DFT results

Pt3Au (space group R-3m) by DFT (r2SCAN) → permittivity at 633 nm (ε1) -19, permittivity at 633 nm (ε2) 21
orthorhombic GeRuTm (space group Pnma, orthorhombic) by DFT (r2SCAN) → permittivity at 633 nm (ε1) 1.8, permittivity at 633 nm (ε2) 17
orthorhombic Ca2GeNi2 (space group Fdd2, orthorhombic) by DFT (r2SCAN) → permittivity at 633 nm (ε1) -3.1, permittivity at 633 nm (ε2) 14
monoclinic Ga3Mg4Pt2 (space group C2/m, monoclinic) by DFT (r2SCAN) → permittivity at 633 nm (ε1) -8.0, permittivity at 633 nm (ε2) 20
rhombohedral GaPt2Sc4 (space group R-3m, rhombohedral) by DFT (r2SCAN) → permittivity at 633 nm (ε1) -1.7, permittivity at 633 nm (ε2) 13
CaAu4In (space group Cmcm) by DFT (r2SCAN) → permittivity at 633 nm (ε1) -17, permittivity at 633 nm (ε2) 15
orthorhombic InRuY3 (space group Fmmm, orthorhombic) by DFT (r2SCAN) → permittivity at 633 nm (ε1) -0.94, permittivity at 633 nm (ε2) 19
Ba2Zn3Al (space group Cm) by DFT (r2SCAN) → permittivity at 633 nm (ε1) -2.8, permittivity at 633 nm (ε2) 14
tetragonal B2Mg2NbRh5 (space group P4/mbm, tetragonal) by DFT (r2SCAN) → permittivity at 633 nm (ε1) 6.9, permittivity at 633 nm (ε2) 19
tetragonal Ba2Ir3NiSn4 (space group P-4m2, tetragonal) by DFT (r2SCAN) → permittivity at 633 nm (ε1) -4.2, permittivity at 633 nm (ε2) 16
tetragonal AgAl4Au3Ca2 (space group P-4m2, tetragonal) by DFT (r2SCAN) → permittivity at 633 nm (ε1) -12, permittivity at 633 nm (ε2) 12
Mg2Rh5ZnB2 (space group P4/mbm) by DFT (r2SCAN) → permittivity at 633 nm (ε1) -0.98, permittivity at 633 nm (ε2) 14